compound; symmetry; system; theory; remark; result
amorphous HfO2 surface with an OH density of 6.7 nm⁻²; -; "reaction O-[C3H9Si]* + Hf(NMe2)4 → O-Hf(NMe2)3* + [C3H9Si]NMe2 (Hf(NMe2)4 = tetrakis(dimethylamido)hafnium) at a full inhibitor layer of (dimethylamino)trimethylsilane (bound by SiMe3(NMe2) + H* → SiC3H9* + C2H7N; 2.5 per nm²), less one molecule per cell,, 1.19 nm² slab cell, gas phase at 10 Pa"; transition-state theory on ωB97M-V//r2SCAN+rVV10; "not checked against measurements; from a constrained structure, not a true saddle; one patch of a glass that a learned potential made; other bonds change too; with estimated vibrations"; "common logarithm of the net per-site reaction rate in s⁻¹ at 150 °C, competition from other reactions ignored -14.3; common logarithm of the net per-site reaction rate in s⁻¹ at 250 °C, competition from other reactions ignored -13.0; common logarithm of the net per-site reaction rate in s⁻¹ at 350 °C, competition from other reactions ignored -12.2"
single Al adatom on a pseudomorphic Al bilayer on the Ru(0001) surface; -; -; r2SCAN+rVV10; "this method missed its lab check on metal adatoms; probably depends on the cell's size; the added element's arrangement is assumed; one such structure, met by chance"; adsorption energy relative to the gas-phase atom after incorporation into or restructuring of the surface -4.733 eV
aqueous conversion of [CoCl(H2O)5]²⁺ (octahedral, singlet) to [CoCl(H2O)5]²⁺ (octahedral, quintet); -; -; r2SCAN-D4/SMD//B3LYP-D4 with no outer waters; not checked against measurements; standard-state Gibbs free energy change (25 °C) 19.0 kJ mol⁻¹
amorphous 3:1:1 indium-gallium-zinc oxide; -; "O atom (bonded to 3 In and 1 Zn; 3.60 Å from the defect) at interstitial H (charge +1; as a hydroxyl; nearest metals In at 2.6 Å, In at 2.7 Å, Zn at 2.9 Å, In at 2.9 Å and In at 3.1 Å)"; DFT-r2SCAN; "not checked against measurements; a learned potential made the glass; without the cell's charged background, about 0.2 eV higher per unit of positive charge; with the core hole its sign may differ"; "ΔEB(O 1s, initial state) with respect to the pristine-film O average 0.79 eV; O 1s binding energy shift in the initial-state approximation, relative to the same atom without the defect 0.36 eV"
amorphous 2:1:1 indium-gallium-zinc oxide; -; "In atom (neighbours O at 2.09, 2.14, 2.16, 2.17, 2.25 and 2.30 Å; nearest metal Zn at 2.91 Å; 4.92 Å from the defect) at an O vacancy (charge +1; the missing O was bonded to 2 In and 1 Ga; nearest metals In at 2.0 Å, In at 2.1 Å, Ga at 2.8 Å, Zn at 3.7 Å and Ga at 3.8 Å)"; HSE06 on r2SCAN geometries; "not checked against measurements; a learned potential made the glass; this method's Ga and In couplings were 30 to 70% too small in two measured radicals; the isotropic part lacks core polarization; this form is never the stable one in HSE06"; "¹¹⁵In isotropic hyperfine coupling constant 20.6 MHz; smallest-magnitude eigenvalue of the In-115 hyperfine matrix 19.6 MHz; intermediate-magnitude principal value of the ¹¹⁵In hyperfine tensor 19.8 MHz; ¹¹⁵In hyperfine coupling tensor principal component (largest in magnitude) 22.4 MHz"
the gas-phase oxidative addition Co(CO)2(NO) + NH3 → CoH(NH2)(CO)2(NO); -; -; PBE0-D3(BJ)//ωB97X-D3(BJ); "the same calculation in ωB97M-V missed its lab check on activation energies; spin-contaminated"; 298 K activation enthalpy for the singlet channel measured from the separated-reactant asymptote 139.1 kJ mol⁻¹
H2Se adsorbate on the clean (111) surface of copper; -; undissociated, 1.14 molecules/nm²; r2SCAN+rVV10; this method missed its lab check; E_ads (negative for stable adsorption) -0.64 eV
amorphous 1:1:4 indium-gallium-zinc oxide; -; O atom (bonded to 1 Ga and 3 Zn at 1.85 to 2.01 Å), melt-quench model no. 2, without defects; LAK on r2SCAN geometries; "such values missed their lab check; a learned potential made the glass"; ¹⁷O C_Q 2.06 MHz
diamond cubic Si; Fd-3m, cubic; pair made of Zn on a lattice site and F in an interstitial position, charge 0, spin 1/2, about Cs symmetry, nucleus: Si with 4 Si at 2.35 to 2.36 Å, 6.09 Å from the atom with the most spin, mean of 2 alike; r2SCAN on HSE06 geometries; -; ∫(ρ↑ − ρ↓) dV over the atom's Voronoi cell 0.025 electrons
a-InGaZnO4 model prepared by cooling at 270 K/ps; -; O atom (bonded to 1 In and 2 Ga at 1.90 to 2.08 Å), melt-quench model no. 4, without defects; DFT-r2SCAN; "such values missed their lab check; a learned potential made the glass"; "¹⁷O C_Q 5.07 MHz; quadrupolar asymmetry 0.26"
gaseous BCl2(Me-amd)⁻; -; doublet, anion of: dichloro(N,N'-dimethylacetamidinato)borane; ωB97X-D3(BJ); -; Hirshfeld spin population on the N,N'-dimethylacetamidinato ligand 0.95
reactant complex of the gas-phase reaction CH3C(O)OH + Si(NH2)(OSiH3)3 → NH3 + Si(OSiH3)3(OC(O)(CH3)); -; "singlet; second reactant: a molecular model of an amino group on oxide; surface modeled: silicon oxynitride"; ωB97X-D3(BJ); -; "molar entropy at 298 K and 1 bar referenced to the isolated reactants -184.8 J/(mol K); Hirshfeld partial charge summed over the first reactant's atoms 0.01 e"
gas-phase electron-impact dissociative ionization e + InH3(PH3) → InH2(PH3)⁺ + H + 2e; -; -; ωB97M-V//ωB97X-D3(BJ); not checked against measurements; thermochemical reaction threshold ΔE(0 K) 8.94 eV
otherwise chlorine-covered germanium (001)-(2×1) surface; -; reaction SiH4(g) → SiH3* + H* (dissociative adsorption) at the two atoms of one dimer (bare Ge and bare Ge), in-plane supercell area 2.56 nm²; HSE06-D3(BJ)//r2SCAN+rVV10; not checked against measurements; product energy referenced to the separated reactants -1.84 eV
clean (110) surface of molybdenum; -; "surface Mo atom (bonded to H and 10 Mo, and to 2 C and Mo of the adsorbate; 0.1 Å above the adsorbate-free surface's top heavy atom) beside reacted Mo(C6H6)2 (split into C12H11Mo (on Mo) and H (on Mo)), adsorbate coverage of 0.89 per nm²"; r2SCAN ΔSCF on r2SCAN+rVV10 geometries; "its lab check passed, but had no case like this; other products may be lower"; "Mo 3d5/2 XPS peak position on a Fermi-referenced binding-energy scale calibrated with one measured line 227.99 eV; ΔBE(Mo 3d5/2) vs. the substrate peak 0.10 eV; Mo 3d5/2 initial-state shift vs. the substrate line 0.24 eV; final-state component of the Mo 3d5/2 CLS (referenced to the substrate line) -0.14 eV"
O-doped rock-salt (Fm3̄m) AlN with 12.5% O on the anion sublattice and 4.17% charge-compensating vacancies on the cation sublattice; -; no applied stress or strain, modeled with an Al46N42O6 cell; DFT (LDA); not checked against measurements; unit-cell parameter a 4.002 angstrom
layered hexagonal (held flat) AlN with Ca on 25% of the cation sites and Ti on 25% of the cation sites; -; stress-free, one quasi-random Al24Ca12Ti12N48 cell; DFT (LDA); not checked against measurements; "unit-cell parameter a 3.481 angstrom; c-axis lattice parameter 4.316 angstrom"
gas-phase elimination of the NH2⁻ anion from TiCl3(NH2)⁻ to leave TiCl3; -; -; ωB97M-V//ωB97X-D3(BJ); not checked against measurements; energy change on dissociation at 0 K 4.98 eV
gas-phase reaction As(OiPr)3 → As(OiPr)2 + OiPr; -; -; PBE0-D3(BJ); -; "r(As-O), leaving ligand, reactant geometry 1.791 angstrom; overall Wiberg-Mayer bond order between the leaving ligand and the rest of the complex 0.78; relaxed bond stiffness (inverse compliance) of the bond being cleaved 321 N/m; Σq_Bader over the atoms of the leaving ligand, reactant state -0.61 e; electronic dissociation energy to unrelaxed fragments 336 kJ mol⁻¹"
reaction Rh(Me-amd)(CO)2* → Rh(CH3NC(CH3)NCH2)(CO)2* + H* on Al/Rh-terminated RhAl(110); -; Me-amd: N,N'-dimethylacetamidinate; harmonic transition-state theory on r2SCAN+rVV10//rev-vdW-DF2; the same calculation in rev-vdW-DF2 missed its lab check on barriers; "log10 of the rate constant of the forward reaction in s⁻¹ at 200 °C 5.7; log10 of the rate constant of the forward reaction in s⁻¹ at 300 °C 7.2; log10 of the rate constant of the forward reaction in s⁻¹ at 400 °C 8.3; log10 of the reverse rate constant in s⁻¹ at 300 °C, per site at unit coverages 4.1; log10 of the reaction probability per incident gas molecule at 300 °C 0.0"
amorphous 3:1:2 indium-gallium-zinc oxide; -; "O atom (bonded to 2 In and 2 Ga; 2.99 Å from the defect) at interstitial H (charge -1; as H on metal; nearest metals Zn at 1.6 Å, In at 2.1 Å, Zn at 2.6 Å, Zn at 2.7 Å and Zn at 3.1 Å)"; DFT-r2SCAN; "such values missed their lab check; a learned potential made the glass; usually not the lowest form at this charge"; "¹⁷O C_Q 3.09 MHz; quadrupolar asymmetry 0.37"
an interstitial O2 molecule in amorphous In-Ga-Zn oxide (In:Ga:Zn = 1:1:2); -; charge 0, as a triplet O2 molecule, with O bonded to no metal, and O bonded to Zn at 2.36 Å, Zn at 2.44 Å; DFT-r2SCAN; a learned potential made the glass; "length of the O-O bond 1.221 angstrom; highest harmonic frequency from a partial Hessian of the defect atoms only 1464 cm-1; mean Bader charge on those oxygen atoms -0.10 e"
β-Si3N4(0001) with 6.0 NH2 and 6.0 NH per nm²; -; adsorbed product of the step N-AlMe(OiPr)* + NH3 → N-Al(NH2)(OiPr)* + CH4 (earlier: AlMe2(OiPr) monomer binds at N-H and loses Me as CH4), coverage 0.67 per nm²; r2SCAN on r2SCAN+rVV10 geometries; the product may have lower forms; adsorption-induced vacuum level shift ΔE_vac (relative to the surface without adsorbate) 0.24 eV
aqueous conversion of [TiO(C2O4)(OH)2]²⁻ (distorted square pyramidal, singlet, ligand bound by 2 carboxyl O) to [TiO(C2O4)(OH)2(H2O)]²⁻ (octahedral, singlet, ligand bound by 2 carboxyl O); -; "balanced by liquid water; ligand, in any protonation state: oxalate"; ωB97M-V/SMD//B3LYP-D4 with no outer waters; not checked against measurements; standard-state Gibbs free energy change (25 °C) 19.4 kJ mol⁻¹
hexagonal NbN; P-6m2, hexagonal; Cu diffusing by the vacancy mechanism, Nb sublattice, paired with V_Nb, rich limits at the elemental references or the onset of spontaneous vacancy formation, other compounds not considered; optB86b-vdW on r2SCAN geometries; "the same calculation in r2SCAN missed its lab check; diffusion in real samples may be far faster"; "Nb-rich activation energy for diffusion via equilibrium vacancies 5.66 eV; N-rich activation energy for diffusion via equilibrium vacancies 2.98 eV"
the reaction SiH3SiH* → SiH3* + SiH* on Si-terminated hexagonal MoSi2(10-11); -; -; harmonic transition-state theory on optB88-vdW//rev-vdW-DF2; "the same calculation in rev-vdW-DF2 missed its lab check on barriers; the surface itself rearranges; an earlier saddle may be higher"; "log10 of the rate constant of the forward reaction in s⁻¹ at 200 °C 8.3; log10 of the rate constant of the forward reaction in s⁻¹ at 300 °C 9.2; log10 of the rate constant of the forward reaction in s⁻¹ at 400 °C 9.8"
free-standing (001) slab of monoclinic (P21/c) ZrO2 with 6 cation layers; -; ε∥ = -1.5% (biaxial), no surface passivation; r2SCAN+rVV10; "not checked against measurements; the k-mesh can miss a band edge"; Eea relative to the bulk conduction-band edge (mean of both sides) 3.59 eV
BNB(ads) → BN(ads) + B(ads) on the Ir(211) surface; -; -; harmonic transition-state theory on optB88-vdW//rev-vdW-DF2; the same calculation in rev-vdW-DF2 missed its lab check on barriers; "log10 of the rate constant of the forward reaction in s⁻¹ at 200 °C -1.3; log10 of the rate constant of the forward reaction in s⁻¹ at 300 °C 1.2; log10 of the rate constant of the forward reaction in s⁻¹ at 400 °C 2.9; log10 of the reverse rate constant in s⁻¹ at 300 °C, per site at unit coverages -2.9"
orthorhombic Al3Ni; Pnma, orthorhombic; missing Al atom, Al(8d) site; RPBE + defect scattering theory; not checked against measurements; direction-averaged residual resistivity per atomic percent in the dilute limit 18.3 μΩ cm per at.%
aqueous [Ba(C6H4O2)(H2O)8]; -; "distorted bicapped square antiprismatic, singlet, ligand bound by 2 phenolic O; ligand, in any protonation state: catecholate"; ωB97M-V/SMD//B3LYP-D4 with no outer waters; -; "orbital energy of the HOMO -7.173 eV; energy of the lowest unoccupied molecular orbital (which may be diffuse) 0.332 eV; solvation energy ΔE_solv in implicit solvent -206.6 kJ mol⁻¹; electric dipole moment 19.16 D"
hydrogenated amorphous SiCN with 21 atomic percent hydrogen (simulated as Si46N32C26H28); -; reaction Si-C + NH3 → Si-NH2 + H-C of one molecule with one Si-C bond, at one 1.92 Å bond picked for a low transition state, with the attacked Si bonded to 1 H, 1 N and 2 C, and the leaving C to 1 H and 3 Si at angles of 97°, 112° and 133° to the bond; r2SCAN+rVV10; "this method missed its lab check on reaction energies; the glass is a bond-switching model; this glass's gap and easiest reactions may be those of defects"; overall reaction energy from the free gas molecule and guest-free glass to the product (negative if downhill) -0.48 eV
amorphous In-Ga-Zn oxide (In:Ga:Zn = 10:1:1); -; "Zn atom (bonded to 4 O; 3.15 Å from the defect) at an O vacancy (charge +2; the missing O was bonded to 3 In and 1 Zn; nearest metals Zn at 2.3 Å, In at 2.3 Å, In at 2.4 Å, In at 2.7 Å and Zn at 3.1 Å)"; DFT-r2SCAN; "such values missed their lab check; a learned potential made the glass; the sign means little, as η is near 1"; "⁶⁷Zn quadrupole coupling constant (C_Q) 17.7 MHz; quadrupolar asymmetry 0.92"